Computed values

According to HSE06 on r2SCAN geometries, O interstitial at the Si-core Lomer dislocation in SiC (silicon carbide) [F-43m] (Burgers vector 1/2⟨110⟩, line along ⟨110⟩, glide plane (001), core structure: 5/7 ring, one defect per 12.3 Å of line) (remark: the same calculation in r2SCAN missed its lab check in Si; the crystal between the cell's cores is strongly sheared) has a defect–dislocation binding energy for q = 0, positive for attraction of 4.41 eV.
According to rev-vdW-DF2//r2SCAN+rVV10, the reaction O-ZnCl* + H2O → O-Zn(OH)* + HCl (co-reactant's ligand exchange; following O-H* + ZnCl2 → O-ZnCl* + HCl; the grafted Zn is bonded to one O and one OH of the surface) on hydroxylated wurtzite ZnO(0001), with 5.6 bridging OH per nm² (1.08 nm² cell) (remark: r2SCAN+rVV10 missed its lab check on barriers; a higher saddle may lie on the way; a lower path may exist; other bonds change too; the barrier may be largely the molecule's release from another site; the polar slab has an unscreened field; the products lie above the transition state; the reference surface relaxed to a lower form; the saddle covers only part of the step; the surface rearranged as it relaxed) has an activation energy from the adsorbed state of 1.05 eV, a TS energy relative to isolated reactants of -0.31 eV and a largest energy rise from any state to any later state along the reaction coordinate, including product desorption of 2.28 eV.
At the r2SCAN+rVV10 level, the reaction SiH2Cl2(g) → SiH2Cl* + Cl* (dissociative adsorption; SiH2Cl goes to the N atom and Cl to the Al atom) at two bonded surface atoms (bare Al and bare N) on clean AlN(10-10) (1.23 nm² cell) (remark: the path is probably at a poor site) shows a ZPE correction to the reaction energy, separated reactants to product of 0.05 eV.
At the ωB97M-V//r2SCAN+rVV10 level, Ga(CH3)3* on clean GaP(110) (molecularly adsorbed at 0.80 per nm²) (remark: the same calculation in r2SCAN+rVV10 missed its lab check; at best metastable, as a reacted form is lower in r2SCAN+rVV10) shows an adsorption energy (negative if bound) of -1.08 eV.
At the optB88-vdW//rev-vdW-DF2 level, the reaction O2* → 2 O* on Ru(0001) precovered with 1.3 hfac per nm² (1.59 nm² cell, hfac: hexafluoroacetylacetonate) (remark: the same calculation in rev-vdW-DF2 missed its lab check on clean surfaces' barriers; any barrier to entering the layer is left out; no saddle was found on the path) shows an energy of the highest point on the proposed path relative to the gas-phase reactant of -2.27 eV.
According to HSE06 on r2SCAN geometries, a Zn atom (bonded to 4 O; 2.91 Å from the defect) at interstitial H (charge -1; as H on metal; nearest metals In at 1.8 Å, Zn at 2.7 Å, In at 2.8 Å, Zn at 2.9 Å and Zn at 2.9 Å) in amorphous In-Zn-O with In:Zn = 1:5 (remark: such values missed their lab check; a learned potential made the glass; usually not the lowest form at this charge; includes a lasting rearrangement of the glass) has a ⁶⁷Zn NQCC (C_Q) of 7.6 MHz.
According to ωB97M-V/SMD//B3LYP-D4, the second transition state in the aqueous cleavage of the Sc-N bond of ScCl2(H2O)-NHSc(OH)2(H2O) (a cluster model of ScN) by HCl (3 further explicit waters, etchant at 1 mol/L, its parts already together, a path on which the metal first binds the new group; at this point: Sc-N breaks and H transfer) has a Wiberg index of the scissile Sc–N bond to the leaving group of 0.20, an IAO partial charge of the central Sc of 1.06 e and an IAO charge q(N) of the leaving atom of -0.94 e.
At the HSE06 on r2SCAN geometries level, an O atom (bonded to 2 Ga and 1 Zn; 3.86 Å from the defect) at an O vacancy holding two H (charge +2; as one H on metal and a hydroxyl; the missing O was bonded to 2 Ga and 1 Zn; nearest metals Ga at 1.7 Å, Zn at 2.0 Å, Ga at 2.5 Å, Zn at 2.9 Å and Ga at 3.1 Å) in amorphous Ga-Zn-O with Ga:Zn = 2:1 (remark: such values missed their lab check; a learned potential made the glass; includes a lasting rearrangement of the glass) shows a C_Q (e²qQ/h) of ¹⁷O of 5.50 MHz.